Computed values

PBE0@PBE predicts that HfPtS₄ (space group P2/m, no. 10) (+2% biaxial (100) strain at constant perpendicular cell length) has a calculated E_g of 1.86 eV.